Calculated properties

At the OFR2 level, LiAlSnSe4 (Imma) shows a median energy of the optical transitions of 4.812 eV. According to PET-OMat-S (machine-learned potential), a neutral As-on-Sb antisite (site 1 of 3) in In2Al2AsSb3 (P3m1) (32-atom cell, from the pure elements) has a formation energy of -0.28 eV. According to DFT-r2SCAN, Sn_Al (next to 1 Al) in monoclinic Ca5Al4 intermetallic (C2/m) (1 in every 16 substituted) has a lattice constant a of 11.10 Å, a lattice constant b of 4.832 Å, a lattice constant c of 10.84 Å, a mean distance from the doped site to its nearest neighbour of 2.734 Å and a change in volume per atom of 0.289 %. At the optB86b-vdW level, rhombohedral ordered HfAs0.5P0.5 (R3m) shows a density of states within about 0.4 eV of the Fermi level of 0.201 states/eV per atom. According to HISS, Ga5NPAs3 (Imm2) has a computed band gap of 1.20 eV. According to DFT-HSE06, In substituting for Pd (4-fold site) in Y2Pd3AgAl4 (C222) (1 in 9) (remark: doubtful: it includes the strain energy of another functional's geometry) has a substitution energy of 0.98 eV. At the DFT-r2SCAN level, Co_Ru in tetragonal TaRuCu2 intermetallic (I4/mmm) (1 in every 9 substituted) shows a density of states within about 0.4 eV of the Fermi level of 0.366 states/eV per atom. According to PET-OMat-S (machine-learned potential), a (100)-oriented surface of tetragonal LaRhNiP2 (lanthanum rhodium nickel phosphide) (P4/nmm) (slab thickness = 10.2 Å) has a surface energy of 1.02 J/m2.